When the (100) facet of Sr2CdAs2 [Cmc21] (t_film = 4.4 Å) is calculated with HSE06, the ionization energy is 3.43 eV. When the (001) facet of Co4GaSe8 [F-43m] (t_film = 5.0 Å) is calculated with vdW-DF3-opt1, the work function Φ is 5.18 eV. When Ti2InS [R-3m] is calculated with MACE-MPA-0 (machine-learned potential), the bulk modulus B is 98 GPa. We ran r2SCAN+D3(BJ) on a neutral S vacancy (next to 3 Ti) in HfTiS4 [P21/m] (36-atom cell) and found that its largest local magnetic moment (spin contribution) is 0.511 Bohr magnetons. When a nanosheet of CoI3 [R-3] (layer count 2) is calculated with r2SCAN+rVV10, the conduction band minimum below the vacuum level is 4.67 eV. We ran HSE06+D3(BJ) on a nanosheet of ScSiSe3 [R-3] (layer count 2) and found that its calculated energy gap is 2.13 eV. We ran r2SCAN on La2Mn2O3Se2 [I4/mmm] (remark: not the ground state) and found that its net spin moment is 1.11 μB per atom. When copper-site molybdenum in stannite-type Cu2HgSiTe4 (1 of 8 replaced) is calculated with PET-OMAD-S (machine-learned potential), the energy of substitution is 3.04 eV. When La2Y4Sn3O2 [I4/mmm] is calculated with PBEsol (remark: without LO-TO splitting), the highest-frequency Γ mode without LO–TO splitting is 339 cm^-1. We ran rSCAN on a nanosheet of YInSe3 [P3m1] (layer number N = 1) and found that its calculated energy gap is 0.73 eV. When the (001) facet of CaLa2Ni4Ga2 [C2/m] (t_film = 8.0 Å) is calculated with PBEsol, the work function Φ is 2.62 eV. When a (001) thin film of RhPt2 (ca. 12 Å thick, outermost platinum exchanged for palladium) is calculated with PBEsol, the ⟨dNN⟩ is 2.686 Å, the z_max − z_min of the atomic positions is 9.724 Å and the distance from a substituted site to the nearest host atom in the film is 2.739 Å. When neutral sulfur on the selenium site (site 5 of 5) in Hf2TaSSe5 [P3m1] (36-site supercell) is calculated with r2SCAN+D3(BJ), the average outward movement of the atoms coordinating the defect site is -0.025 Å and the maximum host-atom displacement is 0.026 Å. When tellurium-site phosphorus in MgY2Te4 [I41/amd] (1 of 16 replaced) is calculated with HSE06, the calculated maximum gap around the Fermi energy is 1.175 eV. When indium-site cadmium in Mg6RhIn2 [P31m] (1 of 12 replaced) is calculated with r2SCAN, the a-axis length is 8.132 Å, the lattice parameter c is 3.244 Å, the average distance from the impurity site to the 11 nearest atoms is 3.088 Å and the change in cell volume per atom is -0.273 %. When Hf2As [P4/nmm] is calculated with r2SCAN (remark: doubtful), the DOS near EF (about ±0.4 eV) is 0.482 states/eV per atom.